{"compound": "L12 Ni3Mn", "measured": "band gap 0 eV (ordered fcc, metallic, no gap)", "method": "HSE06 hybrid DFT", "theoretical bandgap [eV]": 0.00}
{"compound": "LaPdInGa2", "space_group": "No. 119", "method": "r2SCAN meta-GGA", "ΔHf [eV atom⁻¹]": -0.73}
{"compound": "Ba2OsBiO6", "space_group": "No. 148", "system": "at a pressure of 3 GPa", "method": "HISS", "remark": "not the ground state", "theoretical bandgap [eV]": 2.70}
{"compound": "CoPtNi2", "space_group": "No. 123", "method": "DFT-LDA", "mean density of states in a window of roughly ±0.2 eV centred on EF [states/eV per atom]": 1.498, "⟨vF⟩ [10⁵ m/s]": 2.635, "spin polarisation of the electronic states near the Fermi level [%]": -58.50, "largest single-site spin moment (m_max) [μB]": 1.619}
{"compound": "Sr2Sc", "space_group": "No. 139", "method": "GGA-PBEsol", "bulk modulus [GPa]": 19}
{"compound": "Cs2RbPF6", "space_group": "Fm-3m", "system": "on the lattice of Cs2RbAsF6", "method": "GGA-PBEsol", "softest optical mode frequency at q = 0 (negative if unstable) [cm^-1]": -165.7, "⟨ε∞⟩": 2.530, "n∞ (orientational average)": 1.591, "ne − no": 0.000}
{"compound": "ordered Cu2Si0.5Ge0.5Te3", "space_group": "No. 8", "method": "PET-OMat-S (machine-learned potential)", "Hill shear modulus [GPa]": 20.69, "Young's modulus E in the Hill approximation [GPa]": 54.63, "isotropic Poisson ratio (VRH)": 0.320, "polycrystalline longitudinal elastic wave velocity vl [km s⁻¹]": 3.696, "polycrystalline shear wave velocity [km s⁻¹]": 1.900, "Debye temperature (elastic) [K]": 211.0}
{"compound": "Sr2PtSe", "space_group": "P4/mmm", "method": "GGA-PBEsol", "remark": "doubtful: two programs disagree under PBEsol", "ΔHf [eV atom⁻¹]": -1.25}
{"compound": "TaFeCoSi", "space_group": "No. 216", "method": "HSE06 hybrid DFT", "C44 [GPa]": 133.3, "largest single-site spin moment (m_max) [μB]": 1.388, "isotropic Poisson ratio (VRH)": 0.300, "polycrystalline longitudinal elastic wave velocity vl [km s⁻¹]": 5.916, "polycrystalline shear wave velocity [km s⁻¹]": 3.164, "Debye temperature (elastic) [K]": 454.7}
{"compound": "Ti3Ta2NbW3Al3", "space_group": "No. 44", "method": "HSE06 hybrid DFT", "bulk modulus [GPa]": 193}
{"compound": "GeSb2Se4", "space_group": "No. 166", "system": "uniaxial strain ∥ [0001]: -1.5%", "method": "DFT-LDA", "remark": "without LO-TO splitting", "highest-frequency Γ mode without LO–TO splitting [cm^-1]": 209}
{"compound": "ThSe2Cl2", "space_group": "No. 12", "method": "MACE-MPA-0 (machine-learned potential)", "remark": "doubtful: it includes the strain energy of another functional's geometry", "ΔHf [eV atom⁻¹]": -1.72}